Computed values

Q: What does SevenNet-0 (machine-learned potential) give for IrP in Pnma (remark: doubtful: it relaxed to a cell whose proportions differ from the given one's by over 8%)?
A: The formation energy per atom is -0.57 eV atom⁻¹.